Computed values

The (11-20) surface of CoPt2Ni2Si4 (space group P3m1) (7.8 Å film) was studied in r²SCAN, where its surface energy equals 1.64 J/m².
Within r²SCAN, the (11-20) surface of CaHgBr2 (space group R-3m) (10.4 Å film) is found to have an ionization potential of 5.36 eV.
Within PBEsol, Au substituting for Pt in SrPt2GaAl (space group I-4m2) (1 in 10) is found to have a density of states within about 0.4 eV of the Fermi level of 0.465 states/eV per atom.
Substitutional Ba on the Zr site (BaZr) in tetragonal Zr$_2$Si (space group I4/mcm) (1 in 16) was studied in HISS, where its density of states within about 0.4 eV of the Fermi level equals 0.463 states/eV per atom.